Calculated properties

1. rhombohedral Be17Hf2 in R-3m, No. 166, cell and coordinates from the r²SCAN meta-GGA: PBEsol + Boltzmann transport with a constant relaxation time (remark: the same calculation in r2SCAN missed its lab check on Hall coefficients for a constant mean free path) ordinary weak-field Hall coefficient at 295 K (negative if electron-like) (field along a) 2.83 ×10⁻¹⁰ m³/C, ordinary weak-field Hall coefficient at 295 K (negative if electron-like) (field along c) 1.84 ×10⁻¹⁰ m³/C, ordinary weak-field Hall coefficient at 295 K (negative if electron-like) (averaged over directions) 2.50 ×10⁻¹⁰ m³/C
2. cubic GaRhLi2 in F-43m, No. 216, cell and coordinates from the r²SCAN meta-GGA: PBEsol + Boltzmann transport with a constant mean free path (remark: the same calculation in r2SCAN missed its lab check; the mean Hall coefficient's sign depends on the scattering that is assumed) ordinary weak-field Hall coefficient at 295 K (negative if electron-like) -0.299 ×10⁻¹⁰ m³/C
3. tetragonal NiHf4P in P4/mcc, No. 124, cell and coordinates from the r²SCAN meta-GGA: r²SCAN + Boltzmann transport with a constant mean free path (remark: this method missed its lab check; a component's sign depends on the scattering that is assumed; the bands' parts of the mean Hall coefficient nearly cancel, so unequal scattering could change even its sign) ordinary weak-field Hall coefficient at 295 K (negative if electron-like) (field along a) -0.287 ×10⁻¹⁰ m³/C, ordinary weak-field Hall coefficient at 295 K (negative if electron-like) (field along c) -4.72 ×10⁻¹⁰ m³/C, ordinary weak-field Hall coefficient at 295 K (negative if electron-like) (averaged over directions) -1.76 ×10⁻¹⁰ m³/C
4. tetragonal Pd2Zr in I4/mmm, No. 139, cell and coordinates from the r²SCAN meta-GGA: PBEsol + Boltzmann transport with a constant mean free path (remark: the same calculation in r2SCAN missed its lab check; the lattice has imaginary phonons at 295 K in one or more functionals; the mean Hall coefficient's sign depends on the scattering that is assumed; so anisotropic that a polycrystal's value can lie far from the mean) ordinary weak-field Hall coefficient at 295 K (negative if electron-like) (field along a) -0.419 ×10⁻¹⁰ m³/C, ordinary weak-field Hall coefficient at 295 K (negative if electron-like) (field along c) 2.14 ×10⁻¹⁰ m³/C, ordinary weak-field Hall coefficient at 295 K (negative if electron-like) (averaged over directions) 0.434 ×10⁻¹⁰ m³/C
5. B2 GaRu, cell and coordinates from the r²SCAN meta-GGA: HSE06 + Boltzmann transport with a constant mean free path (remark: the same calculation in r2SCAN missed its lab check) ordinary weak-field Hall coefficient at 295 K (negative if electron-like) 1.74 ×10⁻¹⁰ m³/C
6. orthorhombic NiZr3O in Cmcm, No. 63, r2SCAN-relaxed structure, a < c < b: LAK + Boltzmann transport with a constant mean free path (remark: the same calculation in r2SCAN missed its lab check; a component's sign depends on the scattering that is assumed) ordinary weak-field Hall coefficient at 295 K (negative if electron-like) (field along a) -1.69 ×10⁻¹⁰ m³/C, ordinary weak-field Hall coefficient at 295 K (negative if electron-like) (field along b) -2.97 ×10⁻¹⁰ m³/C, ordinary weak-field Hall coefficient at 295 K (negative if electron-like) (field along c) 0.438 ×10⁻¹⁰ m³/C, ordinary weak-field Hall coefficient at 295 K (negative if electron-like) (averaged over directions) -1.41 ×10⁻¹⁰ m³/C
7. tetragonal Ir2LaGe2 in P4/nmm, No. 129, cell and coordinates from the r²SCAN meta-GGA: HSE06 + Boltzmann transport with a constant mean free path (remark: the same calculation in r2SCAN missed its lab check; a component's sign depends on the scattering that is assumed; so anisotropic that a polycrystal's value can lie far from the mean) ordinary weak-field Hall coefficient at 295 K (negative if electron-like) (field along a) 5.90 ×10⁻¹⁰ m³/C, ordinary weak-field Hall coefficient at 295 K (negative if electron-like) (field along c) 0.760 ×10⁻¹⁰ m³/C, ordinary weak-field Hall coefficient at 295 K (negative if electron-like) (averaged over directions) 4.19 ×10⁻¹⁰ m³/C
8. trigonal Hg7K2 in P-3m1, No. 164, cell and coordinates from the r²SCAN meta-GGA: HSE06 + Boltzmann transport with a constant mean free path (remark: the same calculation in r2SCAN missed its lab check) ordinary weak-field Hall coefficient at 295 K (negative if electron-like) (field along a) -1.45 ×10⁻¹⁰ m³/C, ordinary weak-field Hall coefficient at 295 K (negative if electron-like) (field along c) 2.72 ×10⁻¹⁰ m³/C, ordinary weak-field Hall coefficient at 295 K (negative if electron-like) (averaged over directions) -0.062 ×10⁻¹⁰ m³/C